Calculated properties

When electron transport in monoclinic BaAsSe2 (space group C2) is calculated with HSE06+SOC, the Seebeck coefficient S at T = 300 K and doping concentration 1e+18 cm⁻³ is -457 μV/K, the Seebeck coefficient S at T = 300 K and doping concentration 1e+19 cm⁻³ is -264 μV/K, the Seebeck coefficient S at T = 300 K and doping concentration 1e+20 cm⁻³ is -102 μV/K and the Seebeck coefficient S at T = 300 K and doping concentration 1e+21 cm⁻³ is -31 μV/K. When holes in the valence band of beta-C2S (space group P2_1/c) is calculated with r2SCAN+SOC (remark: The holes are so heavy that they may hop rather than move in bands, which the calculation assumes), the Seebeck coefficient S at T = 300 K and doping concentration 1e+18 cm⁻³ is 780 μV/K, the Seebeck coefficient S at T = 300 K and doping concentration 1e+19 cm⁻³ is 582 μV/K, the Seebeck coefficient S at T = 300 K and doping concentration 1e+20 cm⁻³ is 384 μV/K and the Seebeck coefficient S at T = 300 K and doping concentration 1e+21 cm⁻³ is 190 μV/K. We ran HSE06+SOC on electron transport in zircon-type ZrSiO4 and found that its Seebeck coefficient S at T = 300 K and doping concentration 1e+18 cm⁻³ is -770 μV/K, its Seebeck coefficient S at T = 300 K and doping concentration 1e+19 cm⁻³ is -572 μV/K, its Seebeck coefficient S at T = 300 K and doping concentration 1e+20 cm⁻³ is -374 μV/K and its Seebeck coefficient S at T = 300 K and doping concentration 1e+21 cm⁻³ is -179 μV/K. When electron transport in triclinic C12H24MgO2 (space group P-1) is calculated with r2SCAN+SOC, the Seebeck coefficient S at T = 300 K and doping concentration 1e+18 cm⁻³ is -664 μV/K, the Seebeck coefficient S at T = 300 K and doping concentration 1e+19 cm⁻³ is -466 μV/K, the Seebeck coefficient S at T = 300 K and doping concentration 1e+20 cm⁻³ is -272 μV/K and the Seebeck coefficient S at T = 300 K and doping concentration 1e+21 cm⁻³ is -96 μV/K. We ran r2SCAN+SOC on holes in the valence band of rhombohedral MgPtB2O6 (space group R-3) and found that its Seebeck coefficient S at T = 300 K and doping concentration 1e+18 cm⁻³ is 754 μV/K, its Seebeck coefficient S at T = 300 K and doping concentration 1e+19 cm⁻³ is 556 μV/K, its Seebeck coefficient S at T = 300 K and doping concentration 1e+20 cm⁻³ is 358 μV/K and its Seebeck coefficient S at T = 300 K and doping concentration 1e+21 cm⁻³ is 167 μV/K. We ran HSE06+SOC on holes in the valence band of cubic SnRhTa (space group F-43m) and found that its Seebeck coefficient S at T = 300 K and doping concentration 1e+18 cm⁻³ is 573 μV/K, its Seebeck coefficient S at T = 300 K and doping concentration 1e+19 cm⁻³ is 381 μV/K, its Seebeck coefficient S at T = 300 K and doping concentration 1e+20 cm⁻³ is 223 μV/K and its Seebeck coefficient S at T = 300 K and doping concentration 1e+21 cm⁻³ is 117 μV/K. We ran HSE06+SOC on electron transport in trigonal AgCuB2F8 (space group P-3m1) and found that its Seebeck coefficient S at T = 300 K and doping concentration 1e+18 cm⁻³ is -443 μV/K, its Seebeck coefficient S at T = 300 K and doping concentration 1e+19 cm⁻³ is -250 μV/K, its Seebeck coefficient S at T = 300 K and doping concentration 1e+20 cm⁻³ is -90 μV/K and its Seebeck coefficient S at T = 300 K and doping concentration 1e+21 cm⁻³ is -21 μV/K. When electrons in Zn(NO3)2·2H2O (space group P21/c) is calculated with HSE06+SOC (remark: The electrons are so heavy that they may hop rather than move in bands, which the calculation assumes), the Seebeck coefficient S at T = 300 K and doping concentration 1e+18 cm⁻³ is -757 μV/K, the Seebeck coefficient S at T = 300 K and doping concentration 1e+19 cm⁻³ is -559 μV/K, the Seebeck coefficient S at T = 300 K and doping concentration 1e+20 cm⁻³ is -361 μV/K and the Seebeck coefficient S at T = 300 K and doping concentration 1e+21 cm⁻³ is -164 μV/K. When holes in the valence band of hexagonal Ta2Sr4O9 (space group P6_3/m) is calculated with r2SCAN+SOC (remark: The holes are so heavy that they may hop rather than move in bands, which the calculation assumes), the Seebeck coefficient S at T = 300 K and doping concentration 1e+18 cm⁻³ is 759 μV/K, the Seebeck coefficient S at T = 300 K and doping concentration 1e+19 cm⁻³ is 561 μV/K, the Seebeck coefficient S at T = 300 K and doping concentration 1e+20 cm⁻³ is 362 μV/K and the Seebeck coefficient S at T = 300 K and doping concentration 1e+21 cm⁻³ is 164 μV/K. We ran r2SCAN+SOC on holes in Ag2TiF6 (space group P-31m) (remark: The holes are so heavy that they may hop rather than move in bands, which the calculation assumes) and found that its Seebeck coefficient S at T = 300 K and doping concentration 1e+18 cm⁻³ is 858 μV/K, its Seebeck coefficient S at T = 300 K and doping concentration 1e+19 cm⁻³ is 660 μV/K, its Seebeck coefficient S at T = 300 K and doping concentration 1e+20 cm⁻³ is 462 μV/K and its Seebeck coefficient S at T = 300 K and doping concentration 1e+21 cm⁻³ is 264 μV/K. We ran r2SCAN+SOC on electrons in ZnF2 (space group Pbcn) and found that its Seebeck coefficient S at T = 300 K and doping concentration 1e+18 cm⁻³ is -390 μV/K, its Seebeck coefficient S at T = 300 K and doping concentration 1e+19 cm⁻³ is -200 μV/K and its Seebeck coefficient S at T = 300 K and doping concentration 1e+20 cm⁻³ is -61 μV/K. When electron transport in rhombohedral BiAgY4S8 (space group R3m) is calculated with HSE06+SOC, the Seebeck coefficient S at T = 300 K and doping concentration 1e+18 cm⁻³ is -510 μV/K, the Seebeck coefficient S at T = 300 K and doping concentration 1e+19 cm⁻³ is -316 μV/K, the Seebeck coefficient S at T = 300 K and doping concentration 1e+20 cm⁻³ is -146 μV/K and the Seebeck coefficient S at T = 300 K and doping concentration 1e+21 cm⁻³ is -53 μV/K. We ran HSE06+SOC on electron transport in cubic Sr2Ta2O7 (strontium pyrotantalate) (space group Fd-3m) and found that its Seebeck coefficient S at T = 300 K and doping concentration 1e+18 cm⁻³ is -538 μV/K, its Seebeck coefficient S at T = 300 K and doping concentration 1e+19 cm⁻³ is -343 μV/K, its Seebeck coefficient S at T = 300 K and doping concentration 1e+20 cm⁻³ is -166 μV/K and its Seebeck coefficient S at T = 300 K and doping concentration 1e+21 cm⁻³ is -66 μV/K. When electron transport in tetragonal ZnRb3H5 (space group I4/mcm) is calculated with HSE06+SOC, the Seebeck coefficient S at T = 300 K and doping concentration 1e+18 cm⁻³ is -554 μV/K, the Seebeck coefficient S at T = 300 K and doping concentration 1e+19 cm⁻³ is -357 μV/K, the Seebeck coefficient S at T = 300 K and doping concentration 1e+20 cm⁻³ is -172 μV/K and the Seebeck coefficient S at T = 300 K and doping concentration 1e+21 cm⁻³ is -53 μV/K. When electron transport in monoclinic Ga2Ca3P4 (space group C2/c) is calculated with r2SCAN+SOC, the Seebeck coefficient S at T = 300 K and doping concentration 1e+18 cm⁻³ is -542 μV/K, the Seebeck coefficient S at T = 300 K and doping concentration 1e+19 cm⁻³ is -352 μV/K, the Seebeck coefficient S at T = 300 K and doping concentration 1e+20 cm⁻³ is -208 μV/K and the Seebeck coefficient S at T = 300 K and doping concentration 1e+21 cm⁻³ is -99 μV/K. We ran HSE06+SOC on holes in the valence band of rhombohedral LaKO2 (space group R-3m) and found that its Seebeck coefficient S at T = 300 K and doping concentration 1e+18 cm⁻³ is 700 μV/K, its Seebeck coefficient S at T = 300 K and doping concentration 1e+19 cm⁻³ is 502 μV/K, its Seebeck coefficient S at T = 300 K and doping concentration 1e+20 cm⁻³ is 310 μV/K and its Seebeck coefficient S at T = 300 K and doping concentration 1e+21 cm⁻³ is 151 μV/K.